First-principles data

crystal & system & functional & remark & E$_b$ (positive = bound) vs. 2 isolated interstitial H atoms 3.6 Å into a-SiO$_2$, E$_F$ at midgap of a-Al$_2$O$_3$ [eV] \\
\hline
O-deficient site (V_O) with 2 H added, close to the a-Al$_2$O$_3$/a-SiO$_2$ interface & 0.6 Å into the amorphous Al2O3 from interface 1 & HSE06 & one site in one model; includes a wider rearrangement of the stack; not checked against measurements & 1.30 \\